compound & method & remark & 0 K thermochemical limit for the reaction [eV] \\
\hline
gas-phase dissociative electron attachment e⁻ + AuMe2 → AuMe⁻ + CH3 & CCSD(T)//ωB97X-D3(BJ) & not checked against measurements & 0.38 \\